Computed values

With r2SCAN, we obtain for tetragonal RhCo₆Pt [P4/mmm] a mean density of states in a window of roughly ±0.4 eV centred on EF of 0.765 states/eV per atom, a spin polarization near EF of -66.61 % and a largest on-site spin moment of 2.111 Bohr magnetons.

With PBEsol, we obtain for Sr3Fe2CoO9 [P-3m1] a mean density of states in a window of roughly ±0.4 eV centred on EF of 0.318 states/eV per atom, a spin polarization near EF of -52.86 % and a largest on-site spin moment of 2.517 Bohr magnetons.

Calculations on Li substituting for Zn (site 1 of 2) in Cu13Zn3 [P-6m2] (1 in 9) with r2SCAN yield a mean density of states in a window of roughly ±0.4 eV centred on EF of 0.276 states/eV per atom.

With HSE06, we obtain for a Sc_Y center (3-fold site) in orthorhombic Y₅Ir₂Pb [Fmmm] (1 in 20) a mean density of states in a window of roughly ±0.4 eV centred on EF of 0.750 states/eV per atom.

With r2SCAN, we obtain for cubic V₃SbRh₁₂ [Im3̄m] a mean density of states in a window of roughly ±0.4 eV centred on EF of 0.712 states/eV per atom and an energy of mixing ΔE_mix (reference states: VRh₃ and SbRh₃, both in space group Pm3̄m) of 4.537 meV/atom.

Calculations on rhombohedral Al₄Hf₂ZrC₆ [R3m] with vdW-DF3-opt1 yield a mean density of states in a window of roughly ±0.4 eV centred on EF of 0.134 states/eV per atom.

With WC, we obtain for a Se_S center (next to 3 Al and 1 Zn) in cubic ZnAl₅S₈ [F4̄3m] (1 in 32) (remark: doubtful) a mean density of states in a window of roughly ±0.4 eV centred on EF of 0.156 states/eV per atom.

With r2SCAN+rVV10, we obtain for a Ru_Fe center in cubic FePd₇ [Fm3̄m] (1 in 4) a mean density of states in a window of roughly ±0.4 eV centred on EF of 0.994 states/eV per atom, a spin polarization near EF of -49.04 %, a cell spin magnetic moment of 24.2 Bohr magnetons and a largest on-site spin moment of 3.652 Bohr magnetons.

Calculations on a Ti_W center in cubic WMn₄Ru [F4̄3m] (1 in 4) with MS1 (remark: doubtful: the average over energy may be far from the value at the Fermi level itself, and can even change the other way) yield a mean density of states in a window of roughly ±0.4 eV centred on EF of 0.991 states/eV per atom.

With r2SCAN-L, we obtain for an In_Zn center (4-fold site) in tetragonal Y₂AgZn₃Ga₄ [P4̄m2] (1 in 12) a mean density of states in a window of roughly ±0.4 eV centred on EF of 0.329 states/eV per atom.

Calculations on triclinic MoCuAl₁₀ [P1̄] with PBEsol yield a mean density of states in a window of roughly ±0.4 eV centred on EF of 0.496 states/eV per atom.

With mBEEF, we obtain for tetragonal Sc₉ZrIn₂ [P4/mmm] a mean density of states in a window of roughly ±0.4 eV centred on EF of 1.269 states/eV per atom.

Calculations on a neutral O interstitial in Ti2InS [R3m] (28-atom cell) with PBEsol yield a mean density of states in a window of roughly ±0.4 eV centred on EF of 0.648 states/eV per atom.

Calculations on a neutral Va_N center (site 2 of 3) in orthorhombic Hf₄Zr₂C₃N₃ [Pmm2] (24-atom cell) with r2SCAN yield a mean density of states in a window of roughly ±0.4 eV centred on EF of 0.252 states/eV per atom.

With PBEsol, we obtain for a neutral Va_Nb center (site 2 of 2) in trigonal Ta₄Nb₂C₃ [P3m1] (36-atom cell) a mean density of states in a window of roughly ±0.4 eV centred on EF of 0.415 states/eV per atom.

Calculations on Ge substituting for Ga in FeCo5Ga2 [I4/mmm] (1 in 8) with r2SCAN yield a mean density of states in a window of roughly ±0.4 eV centred on EF of 0.568 states/eV per atom, a spin polarization near EF of -43.00 %, a cell spin magnetic moment of 43.22 Bohr magnetons and a largest on-site spin moment of 3.083 Bohr magnetons.